First-principles data

compound; system; functional; remark; C 1s binding energy (referenced to the vacuum level of the adsorbate-free surface, calibrated to one measured line) [eV]
amorphous SiO2 terminated with 2.1 OSiMe3 and 2.1 OH per nm²; "surface C atom (bonded to 3 H, and to C of the adsorbate; 1.2 Å above the adsorbate-free surface's top heavy atom) beside reacted acetone (turned into C4H9O (with CH3 from the slab, on Si)), coverage 0.69 per nm²"; r²SCAN ΔSCF on r²SCAN+rVV10 geometries; "its lab check passed, but had no case like this; one small patch, and a learned potential made the glass; the surface is metastable, as it has a lower form; other products may be lower"; 289.50